Calculations on ZrK2F4Br2 (#139) with HSE06+BSE yield a binding energy of the lowest direct exciton of 2.630 eV, an energy of the lowest bright exciton of 3.406 eV and a refractive index at 589 nm with excitons of 1.685. Calculations on ordered CaS0.8Se0.2 (#12) (under +0.75% shear between [001] and [010]) with PBEsol (remark: doubtful) yield a mean electron mass of 0.39 m_e. With PBEsol, we obtain for intermetallic MnCo4Ni4 (#139) a lattice constant a of 7.411 Å, a lattice constant c of 3.478 Å, a density of 9.135 g/cm³ and a mean distance to the nearest neighbour of 2.413 Å. With HSEsol, we obtain for ordered Mg0.5Hg0.5Se0.5Te0.5 (#25) (same cell size and shape as CdHgSeTe) a calculated band gap of 1.05 eV. Calculations on intermetallic Ag9InSn2 (#187) (+3% equibiaxial strain in (0001)) with PET-OMat-S (machine-learned potential) yield a volume of 20.4 Å³/atom. Calculations on ordered PbMg0.5Hg0.5Te2 (#65) with vdW-DF-C09 (remark: doubtful: it includes the strain energy of another functional's geometry) yield an energy of formation of -0.38 eV/atom. With BEEF-vdW, we obtain for Sc2Cu9Ga (P4/mmm) a density of states within about 0.4 eV of the Fermi level of 0.583 states/eV per atom. With r²SCAN+D4, we obtain for C9H11ClN2O (P-1) (at 0.5 GPa) (remark: doubtful) a mean electron mass of 5.11 m_e.